First-principles data

NiAs-type titanium monosulphide, Ag dopant on a Ti site (Ag_Ti), 1 in 18
functional: DFT (LDA)
electronic density of states near the Fermi level (within about 0.4 eV): 0.686 states/eV per atom

trigonal HfPt4Se10 (#164)
functional: mBEEF
electronic density of states near the Fermi level (within about 0.4 eV): 0.127 states/eV per atom

MoVS4, neutral S vacancy (next to 2 Mo and 1 V) in a sheet, 36-atom cell
functional: DFT-PBEsol
electronic density of states near the Fermi level (within about 0.4 eV): 0.474 states/eV per atom

gamma2-Mn5Al8 (#160), Ta dopant on a Mn site (Ta_Mn) (next to 7 Al and 5 Mn), 1 in 10
functional: DFT-PBEsol
remark: doubtful
electronic density of states near the Fermi level (within about 0.4 eV): 0.665 states/eV per atom
electron spin polarization in an energy window around EF: -6.75 %
total spin moment per cell: 1.739 μ_B
maximum atom-resolved spin moment: 1.364 μ_B

orthorhombic Mg5Ag2Zn (#55), Ni dopant on a Zn site (Ni_Zn), 1 in 4
functional: DFT-PBEsol
electronic density of states near the Fermi level (within about 0.4 eV): 0.319 states/eV per atom

tetragonal ZrRu2Si2 (#139), neutral missing Si atom (v_Si), 25-atom cell
functional: r2SCAN+D3(BJ)-ATM
electronic density of states near the Fermi level (within about 0.4 eV): 0.482 states/eV per atom

cubic BaNiSn (#198)
functional: DFT-PBEsol
electronic density of states near the Fermi level (within about 0.4 eV): 0.436 states/eV per atom

monoclinic Mo3N2 (#15)
functional: DFT-HSE06
electronic density of states near the Fermi level (within about 0.4 eV): 0.440 states/eV per atom